[r²SCAN+rVV10] clean (100)-oriented TiN surface, reaction [C6H6N]* + TiBr4 → Br* + [C6H6N]TiBr3 at a full inhibitor layer of aniline (bound by aniline → C6H6N* + ½ H2; 4.5 per nm²), surface cell area 1.78 nm²: qB(reacting N, TS) from Bader charge analysis = -1.27 e, qB(reacting Br, TS) from Bader charge analysis = -0.60 e
[r²SCAN+rVV10] HfO₂(1̄11) (monoclinic, hydroxylated, terminal OH 2.3/nm², bridging OH 2.3/nm²), reaction MoCl5 → MoCl4* + Cl* at a full inhibitor layer of aniline (bound by aniline + OH* → C6H6N* + H2O; 4.6 per nm²), surface cell area 1.31 nm² (remark: not checked against measurements; from a constrained structure, not a true saddle): transition-state energy relative to the separated reactants = 5.29 eV, activation barrier from the adsorbed state = 5.97 eV, shift of the transition-state energy by the inhibitor, inhibited less uninhibited surface, each at its best site = 8.29 eV
[transition-state theory on ωB97M-V//r²SCAN+rVV10] amorphous SiO₂ with 4.1 OH/nm², tricarbonyl(trimethylenemethane)ruthenium adsorbed on a full inhibitor layer of phenol (bound by phenol + OH* → C6H5O* + H2O; 4.1 per nm²), in-plane cell area 1.45 nm², pressure of the gas 10 Pa (remark: not checked against measurements; one patch of a glass that a learned potential made; the slab has a lower form; with estimated vibrations): log10 of the equilibrium fractional coverage by the intact molecule at 250 °C, ignoring reactions = -8.3